DFT results

Formula  Space group  Method  Result
Zr6TaN7  R-3  isotropic Eliashberg theory in r²SCAN  isotropic Eliashberg Tc 17.5 K
Cd3In2Si2P4S4  P-4  r2SCAN meta-GGA  ΔHf -0.5 eV per atom